Simulation summary

According to SCAN, K2CdGeSe3S in Cm (remark: doubtful: it includes the strain energy of another functional's geometry) has an energy of mixing from K2CdGeSe4 and K2CdGeS4 in the I-42m structure of 3.555 meV/atom.
At the DFT (r2SCAN) level, K2CdGeSe2S2 in C2 shows an energy of mixing from K2CdGeSe4 and K2CdGeS4 in the I-42m structure of 4.972 meV/atom.